Computed values

The (100) surface of Zr2Si (I4/mmm) (7.7 Å film) was studied in HSE, where its calculated band gap equals 0.00 eV. Experimentally, bulk Zr2Si (tetragonal, I4/mcm) has a band gap of 0 eV (metallic, no gap).